## monoclinic Au₂Ag₅PdIn₂ (space group No. 6)
LAK results
remark: doubtful: it includes the strain energy of another functional's geometry
E_form: 0.1 eV/atom

## chromic bromide, isolated sheet
r2SCAN meta-GGA results
remark: doubtful: it includes the strain energy of another functional's geometry
E_form: -1.2 eV/atom

## orthorhombic scandium orthotantalate (space group No. 36)
SevenNet-0 (machine-learned potential) results
average volume per atom: 13 Å³ per atom

## monoclinic Ga₃Sn (space group No. 8)
DFT (PBE) results
E_form: 0.0 eV/atom

## wurtzite indium mononitride(112̄0) slab (space group No. 186), 5.3 Å thin film
DFT (PBEsol) results
avg. NN distance rNN: 2.089 Å
geometric slab thickness excluding atomic radii: 3.633 Å
separation of the closest pair of atoms: 2.062 Å

## hexagonal CaPd₅ (space group No. 191), substitutional Cd impurity at the Ca site, 1-in-6 replacement
PET-OMAD-S (machine-learned potential) results
substitutional energy: 2.4 eV

## α-cristobalite silicon(IV) oxide(001) slab (space group No. 92), 15.8 Å thin film
BKS (force field) results
surface formation energy: 3.1 J/m2
expt.: SiO2 (amorphous): mean surface energy = 0.26 J/m² (296 K, total surface energy (enthalpy), heat of solution)

## NbMoSe3Te (space group P3m1), Cl substituting for Se (site 1 of 3), 1 in 12
MACE-MPA-0 (machine-learned potential) results
remark: doubtful: it includes the strain energy of another functional's geometry
substitutional energy: 0.4 eV

## MnP-type NiSi (space group Pnma), (001) surface, 11.3 Å film
DFT-LDA results
electron work function: 4.7 eV
expt.: NiSi (Pnma): work function = 4.7 eV

## rhombohedral GeSb₂SeTe₃ (space group No. 160), isolated sheet, 1-layer-thick film
rev-vdW-DF2 results
cleavage energy: 0.4 J/m2

## HfZrSi2 (space group P21/m)
DFT (PBE) results
separation of the closest pair of atoms: 2.471 Å

## rhombohedral SnGeSeTe (space group No. 160)
SevenNet-l3i5 (machine-learned potential) results
average volume per atom: 29 Å³ per atom

## α-GeTe (space group R3m), Sb substituting for Te, 1 in 16
r2SCAN+rVV10 results
calculated E_gap (HOMO-LUMO): 0.000 eV

## Ga₆Te₄SeS, isolated sheet
HSE06 hybrid DFT results
remark: doubtful: it includes the strain energy of another functional's geometry
mixing energy relative to isostructural Ga₃Te₂Se and Ga₃Te₂S sheets: 0.449 meV per atom

## TlSe-type thallium indium telluride(100) slab, 12.6 Å thin film
r2SCAN meta-GGA results
EA: 4.4 eV

## CeAgZnAs2 (space group P3m1), neutral Ag-on-As antisite (4-fold site), 30-atom cell, from the pure elements
DFT (PBE) results
defect formation enthalpy ΔHf: 2.5 eV

## monoclinic RuIr₅(100) slab (space group No. 12), 8.8 Å thin film
r2SCAN meta-GGA results
remark: doubtful: it includes the strain energy of another functional's geometry
surface formation energy: 2.5 J/m2

## FeS, sheet
DFT (PBE) results
length of lattice vector a: 3.590 Å
avg. NN distance rNN: 2.170 Å
separation of the outermost nuclei along the surface normal: 2.437 Å
mean bond length at the S site for 4-fold coordination: 2.170 Å

## aktashite (Cu₆Hg₃As₄S₁₂), neutral As vacancy (site 2 of 2), pure-element reservoirs, 25-atom supercell
DFT (PBE) results
remark: doubtful: it includes the strain energy of another functional's geometry
defect formation enthalpy ΔHf: 1.2 eV

## monoclinic TaNbO₅ (space group No. 12)
DFT (PBEsol) results
calculated density: 6.100 g/cc
avg. NN distance rNN: 1.926 Å
length of lattice vector a: 7.672 Å
b-axis lattice constant: 7.713 Å
unit cell dimension c: 6.799 Å
∠(a, c) of the conventional cell: 106.7 °

## orthorhombic PtNiSi₂(010) slab (space group No. 26), 17.3 Å thin film
DFT (PBEsol) results
electron work function: 4.8 eV

## FeCoNi (space group Imm2), (010) surface, 8.8 Å film
DFT (PBEsol) results
density of electronic states g(E) within roughly 0.2 eV on either side of the Fermi level: 1.175 states/eV per atom
spin polarization near the Fermi level: -68.47 %
largest on-site spin moment: 2.805 μB

## chalcopyrite magnesium silicon nitride, substitutional Al impurity at the Si site, dopant: Al, 25%
DFT (PBEsol) results
net spin magnetization integrated over the cell: 1 μB
largest on-site spin moment: 0.146 μB

## chalcopyrite CGSe(110) slab (space group No. 122), 5.9 Å thin film
r2SCAN meta-GGA results
remark: doubtful: it includes the strain energy of another functional's geometry
surface formation energy: 0.4 J/m2